{"compound": "subsurface H_i in Al3Ti(110) (Al termination)", "system": "weakest-bound of 7 H_ads per cell (10.0 nm⁻²) taken to its lowest-energy site with depth between 2.15 and 5 Å, the rest remaining H_ads", "method": "r2SCAN+rVV10 on rescaled rev-vdW-DF2 geometries", "remark": "the same calculation in rev-vdW-DF2 missed its lab check on pure metals", "energy with respect to surface-adsorbed H [eV]": 0.33}